When the Fe interstitial (Fe_i) in diamond (C) (q = -2) is calculated with HSE06 (remark: from a small supercell, whose images affect the defect strongly), the distance from Fe to C (the nearest C) is 1.67 Å, the stretching force constant between Fe and C (the nearest C) is 38.9 eV/Å², the distance from Fe to C (the 2nd to 4th nearest C) is 1.78 Å, the stretching force constant between Fe and C (the 2nd to 4th nearest C) is 23.5 eV/Å², the distance from Fe to C (the 5th to 6th nearest C) is 1.83 Å and the stretching force constant between Fe and C (the 5th to 6th nearest C) is 21.0 eV/Å².